Simulation summary

Sc5Se4S (I4/m) by r2SCAN => width of the transparency window above the lowest plasmon 0.00 eV, width of the hyperbolic energy window 0.00 eV, C* (CIE L*C*h) 47, CIE L* 69.8, red–green coordinate a* 8, b* 46